Simulation summary

- Ga3SeS [P2/m, #10]: DFT-HSE06 lowest optical phonon at the zone centre (negative if imaginary) 43.29 cm⁻¹